Calculated properties

orthorhombic SrSb₂Te₁₀ in #20 by r2SCAN -> shear modulus 9 GPa, Young's modulus 23 GPa
Ca6AgIn2 in P42/mnm by r2SCAN -> shear modulus 21 GPa, Young's modulus 50 GPa
hexagonal Hf₂Ta₂C₂AsP in #186 by r2SCAN -> shear modulus 152 GPa, Young's modulus 369 GPa
tetragonal MgGaAlO₄ in #91 by r2SCAN -> shear modulus 117 GPa, Young's modulus 294 GPa
monoclinic ordered Bi₂Se₂.₅S₀.₅ in #11 by r2SCAN+rVV10 -> shear modulus 13 GPa, Young's modulus 35 GPa
orthorhombic Mn₇RuO₁₆ in #65 by r2SCAN+U -> shear modulus 120 GPa, Young's modulus 308 GPa
Ir2AlSb3Te2 in Pc by r2SCAN -> shear modulus 63 GPa, Young's modulus 156 GPa
rhombohedral YAlF₆ in #148 by r2SCAN -> shear modulus 26 GPa, Young's modulus 44 GPa
rhombohedral AlCr₁₂Rh₇O₄₈ in #146 by r2SCAN+U -> shear modulus 30 GPa, Young's modulus 71 GPa
rhombohedral BiInSi₂Te₆ in #146 by r2SCAN+rVV10 -> shear modulus 14 GPa, Young's modulus 36 GPa
hexagonal Be₄MoO₇ in #186 by r2SCAN -> shear modulus 119 GPa, Young's modulus 300 GPa
monoclinic CuAuSe₃S in #11 by r2SCAN -> shear modulus 25 GPa, Young's modulus 62 GPa